r²SCAN+U+rVV10 run on monoclinic BiAsTe₃ [C2/m] finished: theoretical bandgap = 0.59 eV